Simulation summary

PBEsol gives Ir<sub>9</sub>CeLa<sub>2</sub> [R3m, No. 160] a mixing enthalpy with respect to R-3m LaIr<sub>3</sub> and R-3m CeIr<sub>3</sub> of 2.695 meV atom⁻¹.